Computed values

crystal; symmetry; system; method; ionization potential (IP) [eV]
GaSiO3; P-31m; (10-11)-oriented surface, 10.1 Å film; HSEsol; 7.89
MgCdZnS3; P63mc; (10-10) surface, 6.9 Å film; PBEsol; 4.53